Relaxed structures from a DFT study of N on Te's site next to a vacancy of Te in ZnTe (F-43m)

They can include metastable forms, forms that only their symmetry keeps from distorting, and reference structures, such as a clean host or a free molecule. Many lattices were held, and may come from another functional. Learned potentials proposed many of the starting structures, and made any amorphous part.

A supercell with the defect (1 N, 30 Te and 32 Zn atoms, charge +1), relaxed in r2SCAN:
63
Lattice="0 0 12.2279 0 12.2279 0 -12.2279 0 0" pbc="T T T"
Zn -6.029 0.023 0.026
Zn -0.002 0.043 0.035
Zn -9.23 3.055 0.002
Zn -3.043 9.146 0.016
Zn -9.233 9.165 0.036
Zn -6.434 6.479 0.387
Zn -0.292 5.679 0.46
Zn -2.349 3.133 0.707
Te -4.467 1.656 1.504
Te -10.778 7.554 1.522
Te -7.611 10.7 1.533
Te -1.515 10.694 1.542
Te -10.759 1.606 1.577
Te -7.652 4.542 1.57
N -1.413 4.543 1.643
Te -4.42 7.517 1.594
Zn -0.238 3.417 2.817
Zn -2.598 5.678 2.764
Zn -6.045 9.141 3.044
Zn -9.193 0.028 3.051
Zn -3.02 0.044 3.055
Zn -6.047 3.059 3.098
Zn -9.198 6.138 3.077
Zn -12.212 9.148 3.071
Te -1.479 1.608 4.525
Te -10.753 4.592 4.531
Te -4.462 4.61 4.501
Te -1.534 7.554 4.505
Te -7.623 1.532 4.584
Te -7.622 7.649 4.578
Te -10.694 10.701 4.591
Te -4.552 10.709 4.558
Zn -6.047 6.101 6.017
Zn -0.007 0.028 6.093
Zn -9.235 3.051 6.05
Zn -3.054 3.056 6.057
Zn -12.209 6.137 6.086
Zn -9.172 9.176 6.114
Zn -3.021 9.163 6.051
Zn -6.104 12.203 6.087
Te -4.537 1.505 7.635
Te -1.487 4.543 7.634
Te -7.698 4.645 7.587
Te -4.598 7.661 7.624
Te -10.702 1.533 7.662
Te -10.708 7.649 7.662
Te -7.635 10.701 7.65
Te -1.525 10.699 7.673
Zn -6.509 2.705 8.776
Zn -2.671 6.477 8.855
Zn -12.187 3.059 9.239
Zn -9.269 6.102 9.237
Zn -0.016 9.14 9.239
Zn -6.097 9.218 9.188
Zn -9.199 12.203 9.182
Zn -3.032 0.022 9.256
Te -7.65 1.505 10.748
Te -7.662 7.663 10.686
Te -10.727 10.709 10.732
Te -4.55 10.687 10.736
Te -1.553 1.655 10.818
Te -10.784 4.611 10.823
Te -1.465 7.517 10.865

A supercell with the defect (1 N, 30 Te and 32 Zn atoms, charge +1), relaxed in HSE06:
63
Lattice="0 0 12.2279 0 12.2279 0 -12.2279 0 0" pbc="T T T"
Zn -6.029 0.023 0.029
Zn -0.002 0.045 0.039
Zn -9.231 3.057 0.002
Zn -3.041 9.146 0.016
Zn -9.233 9.159 0.037
Zn -6.421 6.469 0.378
Zn -0.297 5.678 0.458
Zn -2.36 3.137 0.697
Te -4.468 1.657 1.501
Te -10.782 7.551 1.517
Te -7.612 10.699 1.531
Te -1.515 10.694 1.542
Te -10.763 1.612 1.581
Te -7.652 4.542 1.57
N -1.421 4.541 1.637
Te -4.416 7.516 1.596
Zn -0.24 3.426 2.817
Zn -2.6 5.678 2.76
Zn -9.194 0.029 3.048
Zn -6.044 9.141 3.042
Zn -3.019 0.045 3.055
Zn -6.047 3.058 3.099
Zn -9.199 6.139 3.077
Zn -12.212 9.145 3.074
Te -1.477 1.613 4.521
Te -10.753 4.59 4.532
Te -4.462 4.616 4.496
Te -1.54 7.55 4.503
Te -7.622 1.531 4.584
Te -7.622 7.652 4.577
Te -10.695 10.703 4.591
Te -4.549 10.708 4.558
Zn -6.048 6.1 6.016
Zn -0.011 0.029 6.092
Zn -9.235 3.047 6.051
Zn -3.055 3.058 6.054
Zn -12.207 6.139 6.086
Zn -9.17 9.179 6.115
Zn -3.02 9.158 6.052
Zn -6.098 12.2 6.087
Te -4.534 1.507 7.635
Te -1.488 4.542 7.633
Te -7.7 4.649 7.585
Te -4.601 7.659 7.625
Te -10.702 1.531 7.663
Te -10.708 7.652 7.663
Te -7.632 10.703 7.652
Te -1.526 10.698 7.673
Zn -6.503 2.714 8.782
Zn -2.68 6.468 8.865
Zn -12.186 3.059 9.238
Zn -9.269 6.101 9.237
Zn -0.015 9.14 9.241
Zn -6.095 9.217 9.19
Zn -9.198 12.201 9.186
Zn -3.028 0.023 9.256
Te -7.651 1.507 10.75
Te -7.661 7.661 10.684
Te -10.727 10.709 10.735
Te -4.549 10.689 10.736
Te -1.555 1.657 10.817
Te -10.789 4.616 10.823
Te -1.461 7.516 10.868

A supercell with the defect (1 N, 30 Te and 32 Zn atoms, charge +1), relaxed in PBEsol:
63
Lattice="0 0 12.2279 0 12.2279 0 -12.2279 0 0" pbc="T T T"
Zn -12.221 0.036 0.043
Zn -6.028 0.022 0.026
Zn -9.228 3.06 0.002
Zn -3.037 9.144 0.02
Zn -9.235 9.163 0.037
Zn -6.443 6.499 0.403
Zn -0.294 5.673 0.461
Zn -2.336 3.111 0.721
Te -4.461 1.642 1.518
Te -10.783 7.551 1.522
Te -7.615 10.701 1.533
Te -1.509 10.691 1.547
Te -10.759 1.611 1.578
Te -7.656 4.546 1.579
N -1.413 4.538 1.644
Te -4.416 7.526 1.61
Zn -0.237 3.418 2.82
Zn -2.596 5.673 2.763
Zn -9.193 0.03 3.049
Zn -6.051 9.144 3.045
Zn -3.015 0.037 3.063
Zn -6.045 3.059 3.097
Zn -9.201 6.14 3.079
Zn -12.21 9.145 3.075
Te -1.479 1.612 4.525
Te -10.755 4.592 4.529
Te -4.461 4.613 4.498
Te -1.535 7.55 4.502
Te -7.623 1.531 4.581
Te -7.626 7.653 4.578
Te -10.696 10.704 4.59
Te -4.552 10.706 4.559
Zn -9.239 3.045 6.046
Zn -6.051 6.103 6.015
Zn -3.021 9.161 6.05
Zn -0.01 0.03 6.092
Zn -3.055 3.06 6.057
Zn -12.206 6.139 6.084
Zn -9.171 9.183 6.114
Zn -6.102 12.2 6.084
Te -4.536 1.497 7.627
Te -1.479 4.546 7.63
Te -7.711 4.645 7.575
Te -4.599 7.669 7.616
Te -7.635 10.703 7.65
Te -10.705 1.531 7.661
Te -10.707 7.653 7.658
Te -1.524 10.7 7.67
Zn -6.53 2.685 8.755
Zn -2.655 6.498 8.844
Zn -12.188 3.059 9.241
Zn -9.27 6.104 9.235
Zn -0.012 9.144 9.234
Zn -6.095 9.22 9.189
Zn -9.201 12.201 9.182
Zn -3.031 0.022 9.257
Te -7.658 1.497 10.748
Te -7.67 7.67 10.686
Te -10.726 10.707 10.732
Te -4.546 10.686 10.739
Te -1.539 1.641 10.825
Te -10.788 4.614 10.824
Te -1.447 7.526 10.869

A supercell with the defect (1 N, 30 Te and 32 Zn atoms, charge +1), relaxed in RPBE:
63
Lattice="0 0 12.2279 0 12.2279 0 -12.2279 0 0" pbc="T T T"
Zn -6.029 0.018 0.03
Zn -0.013 0.055 0.029
Zn -9.234 3.056 0
Zn -3.04 9.142 0.017
Zn -9.225 9.155 0.033
Zn -6.387 6.433 0.342
Zn -0.295 5.692 0.445
Zn -2.389 3.159 0.668
Te -4.479 1.667 1.485
Te -10.781 7.553 1.51
Te -7.61 10.695 1.532
Te -1.517 10.696 1.54
Te -10.767 1.611 1.583
Te -7.644 4.53 1.561
N -1.427 4.551 1.63
Te -4.406 7.503 1.598
Zn -0.244 3.413 2.813
Zn -2.613 5.692 2.762
Zn -9.192 0.029 3.044
Zn -3.028 0.054 3.043
Zn -6.038 9.134 3.035
Zn -6.048 3.056 3.104
Zn -9.192 6.135 3.064
Zn -12.214 9.146 3.071
Te -1.475 1.611 4.517
Te -10.755 4.59 4.529
Te -4.463 4.622 4.496
Te -1.548 7.552 4.503
Te -7.623 1.53 4.588
Te -7.626 7.655 4.572
Te -10.698 10.704 4.589
Te -4.55 10.711 4.558
Zn -6.053 6.104 6.013
Zn -0.015 0.029 6.093
Zn -9.23 3.056 6.055
Zn -3.057 3.056 6.051
Zn -12.22 6.135 6.092
Zn -9.172 9.181 6.113
Zn -3.025 9.154 6.061
Zn -6.093 12.211 6.097
Te -4.525 1.514 7.646
Te -1.495 4.531 7.641
Te -7.696 4.662 7.59
Te -4.609 7.651 7.634
Te -7.635 10.707 7.65
Te -10.699 1.53 7.662
Te -10.713 7.654 7.659
Te -1.525 10.694 7.675
Zn -6.47 2.754 8.814
Zn -2.715 6.431 8.9
Zn -12.18 3.056 9.237
Zn -9.272 6.105 9.233
Zn -0.022 9.133 9.247
Zn -6.1 9.22 9.185
Zn -9.189 12.211 9.191
Zn -3.027 0.017 9.257
Te -7.652 7.653 10.676
Te -10.727 10.712 10.735
Te -4.548 10.682 10.737
Te -7.64 1.514 10.759
Te -1.572 1.667 10.807
Te -10.788 4.623 10.822
Te -1.459 7.503 10.878
